First-principles data

## amorphous-phase Ga2O3, 15 non-hydroxyl O atoms (those within 4 Å of the defect) at interstitial H (charge +1; as a hydroxyl; nearest metals Ga at 2.4 Å, Ga at 2.7 Å, Ga at 3.1 Å, Ga at 3.3 Å and Ga at 3.3 Å)
r²SCAN results
remark: not checked against measurements; a learned potential made the glass; without the cell's charged background, about 0.2 eV higher per unit of positive charge
site-averaged initial-state O 1s CLBE shift relative to the same sites without the defect: 0.11 eV